When Te_Si substitutional impurity at the TiN(001)∥Si(001) interface (1.35×10¹⁴ atoms/cm²) is calculated with hybrid DFT (HSE06) (remark: a coarse k-mesh; a lone dopant may differ; an idealized interface; the same calculation in r2SCAN failed its lab check), the dopant-induced shift of the electron Schottky barrier is 0.03 eV.